Computed values

DFT-r2SCAN predicts that AcRuPN (P4/nmm, no. 129) has a colour CIELAB (L*) of 61, a colour CIELAB (a*) of 2, a colour CIELAB (b*) of -4 and a colour CIELAB (C*) of 5.